When Hf2CoSi2 (space group C2/m) ((001) in-plane biaxial strain of +3%, no out-of-plane cell relaxation) is calculated with BEEF-vdW, the density of states N(E) averaged over approximately E_F ± 0.2 eV is 0.691 states/eV per atom.
When Sc2Pd2Sn (space group P4/mbm) is calculated with DFT (r2SCAN), the density of states N(E) averaged over approximately E_F ± 0.2 eV is 0.583 states/eV per atom.
When Y4PdNi2Zn (space group R-3m) is calculated with r2SCAN+rVV10, the density of states N(E) averaged over approximately E_F ± 0.2 eV is 0.683 states/eV per atom.
When GaSn (space group P-6m2) is calculated with MS-PBEl, the density of states N(E) averaged over approximately E_F ± 0.2 eV is 0.475 states/eV per atom.
We ran MS-PBEl on NbW4Mo5 (space group P4/mmm) (remark: doubtful: the k-mesh, or the interpolation on it, may be too coarse) and found that its density of states N(E) averaged over approximately E_F ± 0.2 eV is 0.590 states/eV per atom.
When Ba2Mo2CO5 (space group P4/mmm) is calculated with MS-PBEl, the density of states N(E) averaged over approximately E_F ± 0.2 eV is 0.289 states/eV per atom.
When Co2PdGeSi2 (space group P4/mmm) is calculated with optB86b-vdW, the density of states N(E) averaged over approximately E_F ± 0.2 eV is 0.681 states/eV per atom, the spin polarisation near the Fermi level is -36.79 % and the maximum local spin moment is 0.509 Bohr magnetons.
We ran DFT-LDA on ordered Sr0.25Ca0.75Cu (space group P3m1) (uniaxially strained by +2% along [1-100], zero transverse strain) and found that its density of states N(E) averaged over approximately E_F ± 0.2 eV is 0.528 states/eV per atom.
When ordered Si2.5Ge1.5C (space group R3m) (sheared by +4.5% between the [11-20] and [1-100] axes) is calculated with DFT (PBEsol), the density of states N(E) averaged over approximately E_F ± 0.2 eV is 0.167 states/eV per atom, the E_strained − E_unstrained is 4.651 meV/atom and the shearing stress is 2.088 GPa.
We ran hybrid DFT (HSE06) on MgY2 (space group I4/mmm) and found that its density of states N(E) averaged over approximately E_F ± 0.2 eV is 0.790 states/eV per atom and its mean carrier speed at the Fermi energy is 2.894 10⁵ m/s.
We ran AM05 on YFe2GeP (space group I4mm) (-1.2% uniaxial strain parallel to [110]) and found that its density of states N(E) averaged over approximately E_F ± 0.2 eV is 0.592 states/eV per atom.
We ran HSEsol on TaNbIr (space group Fmmm) and found that its density of states N(E) averaged over approximately E_F ± 0.2 eV is 0.637 states/eV per atom.